## PtSi (space group No. 129)
r²SCAN results
lowest antisite pair formation energy: 2.47 eV

## L12 FeNi3
r²SCAN results
lowest antisite pair formation energy: 0.74 eV

## rock-salt PbPo
r2SCAN+rVV10 results
lowest antisite pair formation energy: 2.02 eV

## Cu2BeGeS4 (space group No. 82), elements: metals
HSE results
lowest antisite pair formation energy: 0.67 eV

## Mn5B3 (space group No. 140)
r²SCAN results
lowest antisite pair formation energy: 3.76 eV

## Ruddlesden-Popper Sr3Fe2O6
r²SCAN results
lowest antisite pair formation energy: 4.25 eV

## La3Mg7In4 (space group No. 12)
r²SCAN results
lowest antisite pair formation energy: 0.53 eV

## CaNi2Ge2 (space group No. 139)
r²SCAN results
lowest antisite pair formation energy: 1.70 eV

## Co2GeO4 (space group Fd-3m)
r2SCAN+U results
lowest antisite pair formation energy: 1.76 eV

## HoNi5Si2 (space group No. 71)
r²SCAN results
lowest antisite pair formation energy: 1.74 eV

## CuScS2 (space group No. 156)
HSE results
lowest antisite pair formation energy: 1.71 eV

## chalcopyrite CdGeP2
r2SCAN+rVV10 results
lowest antisite pair formation energy: 1.62 eV

## BiScSe3 (space group No. 11)
r²SCAN results
lowest antisite pair formation energy: 0.33 eV

## InAsO3 (space group No. 62), elements: metals
r²SCAN results
lowest antisite pair formation energy: 1.59 eV

## LiMgAs (space group No. 216)
r²SCAN results
lowest antisite pair formation energy: 0.34 eV

## Tc3Si (space group No. 123)
r²SCAN results
lowest antisite pair formation energy: 1.00 eV